LDA predicts that In2GaAsP2 (010) in Cc (film 6.2 angstroms in thickness) has an ionization potential of 5.34 eV.

r²SCAN+SOC predicts that zircon-type thorium silicate (110) (film 7.6 angstroms in thickness) has an ionization potential of 7.21 eV.